Task: estimate the HSE06 ΔSCF on r²SCAN+rVV10 geometries result for a surface C atom (bonded to 3 H, and to N of the adsorbate; 2.1 Å above the adsorbate-free surface's top heavy atom) beside reacted SiMe3(NMe2) (split into C3H9Si (on O) and C3H9N (with CH3 from the slab, with no bond to the surface)) on low-cristobalite SiO<sub>2</sub>(101) covered with OCH<sub>3</sub> at an areal density of 4.9 nm⁻² (coverage 0.61 × 10¹⁴ cm⁻²) (remark: its lab check passed, but had no case like this; other products may be lower).
Answer: C 1s core-level binding energy (CLBE, from the surface's pre-adsorption vacuum level, aligned to one measured peak) 290.36 eV

Task: estimate the HSE06 ΔSCF on r²SCAN+rVV10 geometries result for a C atom (in C4F5; bonded to 2 F and C) of reacted hexafluorobutadiene (split into F (on Hf) and C4F5 (on O)) on hydroxylated monoclinic HfO<sub>2</sub>(-111) slab carrying 2.3 terminal OH groups, 2.3 bridging OH groups and 2.3 H<sub>2</sub>O molecules per square nanometer of surface (coverage 0.76 × 10¹⁴ cm⁻²) (remark: its lab check passed, but had no case like this; other products may be lower; less sure, as electrons probably drifted into a level that the hole pulls down).
Answer: C 1s core-level binding energy (CLBE, from the surface's pre-adsorption vacuum level, aligned to one measured peak) 294.20 eV

Q: What does PBEsol ΔSCF on r²SCAN+rVV10 geometries give for a C atom (bonded to 3 H and C; one of 4 alike) of intact adsorbed Ti(OEt)4 on hydroxylated (0001) surface of α-Al<sub>2</sub>O<sub>3</sub> with a bridging OH density of 15.3 nm⁻² (coverage 0.73 × 10¹⁴ cm⁻²) (remark: its lab check passed, but had no case like this)?
A: The C 1s core-level binding energy (CLBE, from the surface's pre-adsorption vacuum level, aligned to one measured peak) is 289.61 eV.

Task: estimate the PBEsol ΔSCF on r²SCAN+rVV10 geometries result for a C atom (in C3H9Si; bonded to 3 H and Si; C-Si 1.86 Å; one of 2 alike) of reacted SiMe3Cl (split into C3H9Si (on N) and Cl (on Si)) on bare β-Si3N4(10-10) (coverage 0.76 per nm²) (remark: its lab check passed, but had no case like this; other products may be lower).
Answer: C 1s core-level binding energy (CLBE, from the surface's pre-adsorption vacuum level, aligned to one measured peak) 288.98 eV

Task: estimate the RPBE ΔSCF on r²SCAN+rVV10 geometries result for a C atom (bonded to H and 2 C, and to Ru of the surface; one of 2 alike) of intact adsorbed Pt(MeCp)Me3 on O(2×2)/Ru(0001) surface with hcp-site O at 1/4 ML coverage (coverage 0.99 × 10¹⁴ cm⁻²) (remark: its lab check passed, but had no case like this; partly dissociated, with a bond stretched by over 18%).
Answer: C 1s BE (vs. E<sub>F</sub>, one-point calibration to experiment) 283.43 eV

Task: estimate the HSE06 ΔSCF on r²SCAN+rVV10 geometries result for a C atom (in CH3; bonded to 3 H, and to Si of the surface) of reacted InMe3 (split into C2H6BrIn (with Br from the slab, with no bond to the surface) and CH3 (on Si)) on Si(100)-(2×1), with one Br on each dimer atom (coverage 0.85 per nm²) (remark: its lab check passed, but had no case like this; other products may be lower).
Answer: C 1s core-level binding energy (CLBE, from the surface's pre-adsorption vacuum level, aligned to one measured peak) 288.57 eV